DFT results

- F diffusion along the coincidence interface of Ru(0001) with Ti-terminated TiN(111), matched at 16:13 surface cells, rotated by 13.9°, TiN strained by 0.3% and 0.3%: PBEsol (remark: the same calculation in r2SCAN missed its lab check; an idealized interface) diffusion barrier of the F_RuV_Ru pair along [2-1-10] 3.06 eV, diffusion barrier of the F_RuV_Ru pair along [01-10] 3.06 eV, F interstitial migration barrier along [2-1-10] 1.92 eV, F interstitial migration barrier along [01-10] 1.92 eV